Calculations on a Gd_Ti center in rhombohedral barium titanium oxide with DFT (r2SCAN) yield a Bader charge on Gd for defect charge state q = +1 of 2.13 e and a Bader charge on Gd for defect charge state q = -1 of 2.12 e.

With DFT (r2SCAN), we obtain for a Gd_Al center in Al7BN8 (Cm, no. 8) (alloy with ordered site occupancy, 4b crystallographic site with 4 adjacent nitrogen atoms, 1.90 Å away on average) a Bader charge on Gd for defect charge state q = +2 of 1.89 e, a Bader charge on Gd for defect charge state q = 0 of 1.86 e, a Bader charge on Gd for defect charge state q = -1 of 1.68 e and a Bader charge on Gd for defect charge state q = -2 of 1.68 e.

With r2SCAN+rVV10, we obtain for a Gd_Al center in ordered AlSb0.75As0.25 (P-43m, no. 215) (ordered alloy) a Bader charge on Gd for defect charge state q = 0 of 1.60 e.